Calculated properties

Within CCSD(T)//ωB97X-D3(BJ), the gas-phase EI fragmentation TeH(NiPr2) + e⁻ → [Te(NiPr2)]⁺ + H + 2e⁻ (remark: not checked against measurements; a ground state's spin is unsure) is found to have a 0 K thermochemical limit for the reaction of 9.51 eV.
Within B2GP-PLYP-D3(BJ)//ωB97X-D3(BJ), the gas-phase dissociative electron attachment e⁻ + Mg(NHMe)(NEtMe) → Mg(NEtMe)⁻ + NHMe (remark: not checked against measurements) is found to have a 0 K thermochemical limit for the reaction of 2.13 eV.
Within CCSD(T)//ωB97X-D3(BJ), the gas-phase dissociative ionization e⁻ + La(SiMe3)Cl2 → LaCl2 + SiMe3⁺ + 2 e⁻ (remark: not checked against measurements) is found to have a 0 K thermochemical limit for the reaction of 8.64 eV.
electron attachment to isolated TaCl4(Me-amd) followed by cleavage to the TaCl4⁻ anion and neutral Me-amd (Me-amd: N,N'-dimethylacetamidinato) was studied in ωB97M-V//ωB97X-D3(BJ) (remark: not checked against measurements; a ground state's spin is unsure), where its 0 K thermochemical limit for the reaction equals 2.08 eV.
Within r²SCAN-D4//ωB97X-D3(BJ), the gas-phase dissociative ionization e⁻ + SbCl2(OtBu) → SbCl(OtBu)⁺ + Cl + 2 e⁻ (remark: not checked against measurements) is found to have a 0 K thermochemical limit for the reaction of 10.85 eV.
Within B2GP-PLYP-D3(BJ)//ωB97X-D3(BJ), the gas-phase ion-pair formation e⁻ + GaH2(hmds) → GaH(hmds)⁺ + H⁻ + e⁻ (hmds: bis(trimethylsilyl)amido) (remark: not checked against measurements) is found to have a 0 K thermochemical limit for the reaction of 8.63 eV.
the gas-phase ion-pair formation e⁻ + Co(CF3)(CO)4 → Co(CO)4⁺ + CF3⁻ + e⁻ was studied in r²SCAN-D4//ωB97X-D3(BJ) (remark: not checked against measurements; a ground state's spin is unsure), where its 0 K thermochemical limit for the reaction equals 8.69 eV.
electron-impact ion-pair formation from the gas-phase CoCl2–tetrahydrofuran adduct, giving CoCl2⁻ and the THF radical cation with the electron scattered (thf: tetrahydrofuran) was studied in PBE0-D3(BJ)//ωB97X-D3(BJ) (remark: not checked against measurements), where its 0 K thermochemical limit for the reaction equals 7.62 eV.
Within r²SCAN-D4//ωB97X-D3(BJ), the gas-phase dissociative ionization e⁻ + Cu(nacnac)(PF3) → Cu(nacnac)⁺ + PF3 + 2 e⁻ (nacnac: N,N'-dimethyl-2,4-pentanediiminato) (remark: not checked against measurements) is found to have a 0 K thermochemical limit for the reaction of 8.27 eV.
the gas-phase dissociative electron attachment e⁻ + La(NH2)(NMe2)2 → La(NMe2)2⁻ + NH2 was studied in ωB97M-V//ωB97X-D3(BJ) (remark: not checked against measurements), where its 0 K thermochemical limit for the reaction equals 3.47 eV.
the gas-phase dissociative ionization e⁻ + Si(NH2)(NMe2)3 → Si(NH2)(NMe2)2 + NMe2⁺ (rearranged) + 2 e⁻ was studied in B2GP-PLYP-D3(BJ)//ωB97X-D3(BJ) (remark: not checked against measurements), where its 0 K thermochemical limit for the reaction equals 9.95 eV.
Within PBE0-D3(BJ)//ωB97X-D3(BJ), the gas-phase dissociative electron attachment e⁻ + InCl2(hmds) → InCl(hmds) + Cl⁻ (hmds: bis(trimethylsilyl)amido) (remark: not checked against measurements) is found to have a 0 K thermochemical limit for the reaction of 0.31 eV.
the gas-phase dissociative electron attachment e⁻ + TiCl3(dmp) → TiCl3 + dmp⁻ (dmp: 3-dimethylaminopropyl) was studied in B2GP-PLYP-D3(BJ)//ωB97X-D3(BJ) (remark: not checked against measurements), where its 0 K thermochemical limit for the reaction equals 3.06 eV.
the gas-phase dissociative ionization e⁻ + AsMe2(NHtBu) → AsMe(NHtBu)⁺ + CH3 + 2 e⁻ was studied in CCSD(T)//ωB97X-D3(BJ) (remark: not checked against measurements), where its 0 K thermochemical limit for the reaction equals 8.90 eV.
the gas-phase dissociative electron attachment e⁻ + TiCl2(NEtMe) → TiCl(NEtMe)⁻ (rearranged) + Cl was studied in CCSD(T)//ωB97X-D3(BJ) (remark: not checked against measurements; spin-contaminated), where its 0 K thermochemical limit for the reaction equals 4.23 eV.
the gas-phase EI fragmentation pathway MgH(NiPr2) + e⁻ → Mg(NiPr2) + H⁺ + 2e⁻ was studied in ωB97M-V//ωB97X-D3(BJ) (remark: not checked against measurements), where its 0 K thermochemical limit for the reaction equals 16.61 eV.
the gas-phase ion-pair formation e⁻ + NbCl5(NCMe) → NbCl5⁻ + MeCN⁺ + e⁻ (NCMe: acetonitrile) was studied in B2GP-PLYP-D3(BJ)//ωB97X-D3(BJ) (remark: not checked against measurements), where its 0 K thermochemical limit for the reaction equals 9.81 eV.
Within r²SCAN-D4//ωB97X-D3(BJ), the gas-phase dissociative electron attachment e⁻ + YEt2(NH2) → YEt(NH2)⁻ + C2H5 (remark: not checked against measurements) is found to have a 0 K thermochemical limit for the reaction of 1.89 eV.
the gas-phase dissociative electron attachment e⁻ + Mg(NEtMe)2 → Mg(NEtMe)⁻ + NEtMe was studied in r²SCAN-D4//ωB97X-D3(BJ) (remark: not checked against measurements), where its 0 K thermochemical limit for the reaction equals 1.72 eV.
Within r²SCAN-D4//ωB97X-D3(BJ), the gas-phase ion-pair formation e⁻ + CoCp(CO)(NCMe) → CoCp(NCMe)⁻ + CO⁺ + e⁻ (NCMe: acetonitrile) (remark: not checked against measurements; the double hybrid and the other functionals disagree; a ground state's spin is unsure) is found to have a 0 K thermochemical limit for the reaction of 14.30 eV.
the gas-phase ion-pair formation e⁻ + ZrH(iPr)3 → ZrH(iPr)2⁺ (rearranged) + iPr⁻ + e⁻ was studied in PBE0-D3(BJ)//ωB97X-D3(BJ) (remark: not checked against measurements), where its 0 K thermochemical limit for the reaction equals 8.20 eV.
Within ωB97M-V//ωB97X-D3(BJ), the gas-phase dissociative electron attachment e⁻ + CoCp(vtms) → Co(vtms) + Cp⁻ (vtms: vinyltrimethylsilane) (remark: not checked against measurements; a ground state's spin is unsure; spin-contaminated) is found to have a 0 K thermochemical limit for the reaction of 2.28 eV.
the gas-phase ion-pair formation e⁻ + SiF2(NMe2) → SiF2⁻ + NMe2⁺ (rearranged) + e⁻ was studied in r²SCAN-D4//ωB97X-D3(BJ) (remark: not checked against measurements), where its 0 K thermochemical limit for the reaction equals 7.66 eV.
Within ωB97M-V//ωB97X-D3(BJ), the gas-phase dissociative ionization e⁻ + LaCp2(SH) → LaCp2⁺ + SH + 2 e⁻ (remark: not checked against measurements) is found to have a 0 K thermochemical limit for the reaction of 8.67 eV.